compound; space group; case; expt.; theory; result
thorium silicate; #141; -; density 6.7 g/cm³ (tetragonal, 298 K); hybrid DFT (HSE06); "theoretical direct gap Eg^dir 7.09 eV; ρ_calc 6.69 g/cm^3; energy relative to the most stable decomposition products -16 meV/atom"
Mg30NbVO32; P4/mmm; -; -; r2SCAN+U; K0 168 GPa
BaLaAuS₃; #63; -; -; r2SCAN+rVV10; ΔEf -1.9 eV atom⁻¹
MnCoCuGe2; P3m1; (10-10) surface; -; DFT (r2SCAN); γ_surf 1.3 J/m^2